Q: What does DFT (PBEsol) give for BaCrF6 in R-3m (spins ferromagnetic)?
A: The density of states within about 0.4 eV of the Fermi level is 0.507 states/eV per atom, the spin polarisation near the Fermi level is 100 % and the largest spin moment on one atom is 1.902 μB.